LDA + Landauer transport predicts that (111)-twinned MnP-type NiSi with Si replaced by Mn at the twin boundary (areal solute density 2.63 atoms/nm²) (remark: the same calculation in r2SCAN missed its lab check on pure metals' clean boundaries; the solute hardly binds there; the solute's site lies off the boundary plane; the solute changed the boundary's structure; what a magnetic solute adds depends strongly on the functional; may not be converged) has a spin-up specific resistance of 3.35 fΩ m² and a spin-down resistance-area product of 3.66 fΩ m².
LDA + Landauer transport gives the L10 TiAl(101) / 7.2 O atoms per nm² / L10 TiAl(101) junction (listed from the bottom up, close-packed rows parallel, the two leads aligned) (remark: the same calculation in r2SCAN missed its lab check on sharp joins of pure metals; an idealized interface; its magnetic state is unsure) a spin-up specific resistance of 3.92 fΩ m² and a spin-down resistance-area product of 3.92 fΩ m².